When the Ca_Al–Ga_Al center in AlN (charge +1, spin 1, about C1 symmetry, nucleus: Al with 4 N at 1.85 to 1.91 Å, 3.93 Å from the atom with the most spin) is calculated with HSE, the ²⁷Al quadrupolar coupling constant is 6.48 MHz, the ηQ is 0.70, the N↑ − N↓ in the atom's Voronoi cell is -0.005 electrons, the atomic s spin population ρs (PAW sphere) is -0.003 electrons, the atomic p spin population ρp (PAW sphere) is -0.006 electrons and the atomic d spin population ρd (PAW sphere) is 0.003 electrons.